{"compound": "Cs4Mg2PbSn", "space_group": "Amm2", "method": "r2SCAN meta-GGA", "ΔE_hull [meV atom⁻¹]": 0.0, "cohesive energy (E_coh) [eV atom⁻¹]": 1.78, "ρ [g/cc]": 3.87, "ΔH_f (incl. SOC) [eV atom⁻¹]": -0.258}
{"compound": "BiSc2SbO8", "space_group": "Cmmm", "method": "r2SCAN meta-GGA", "ΔE_hull [meV atom⁻¹]": 21, "cohesive energy (E_coh) [eV atom⁻¹]": 5.31, "ρ [g/cc]": 6.15, "ΔH_f (incl. SOC) [eV atom⁻¹]": -2.304}